| formula | system | theory | remark | result |
|---|---|---|---|---|
| diamond (carbon) | substitutional rhenium, charge 0, spin 1/2, about D2d symmetry, nucleus: C with 4 C at 1.51 to 1.56 Å, 2.6 Å from the atom with the most spin, mean of 8 alike | PBEsol on HSE06 geometries | - | ¹³C Fermi contact term a 11.1 MHz; ¹³C anisotropic hyperfine parameter b (A∥ = a + 2b) 1.43 MHz; integrated spin magnetization in the atom's Voronoi volume 0.009 electrons |
| O vacancy with 2 N in place of 2 O beside it near the interface of amorphous SiO2 on β-Ga2O3(-201) | 1.0 Å into the β-Ga2O3 from interface 1 | HISS | one site in one model; the defect moves or rebonds away from this site; includes a wider rearrangement of the stack; the same calculation in HSE06 missed its lab check | (+1/0) CTL referenced to the VBM of β-Ga2O3 3.10 eV |
| clean (110)-oriented GaSb surface | reaction Be (adatom) + Ga (top layer) → Be (top layer) + Ga (adatom) (incorporation of an adatom), 1.58 nm² cell | rev-vdW-DF2//r2SCAN+rVV10 | not checked against measurements; includes a rearrangement of the surface | incorporation energy, with negative values meaning that incorporation is favored -0.96 eV |
| β-Si3N4(0001) with 6.0 NH2 and 6.0 NH per nm² | band of the wag of NH2 bonded to Hf and Si (mixed with the rock of NH2 bonded to Si; the 3rd highest in wavenumber of 4 such; one mode per cell) at the reacting site after the step N-H* + HfBr4 → N-HfBr3* + HBr, 1.5 nm² cell | rev-vdW-DF2 | such values missed their lab check in r2SCAN+rVV10; the product may have lower forms | harmonic vibrational frequency 876 1/cm |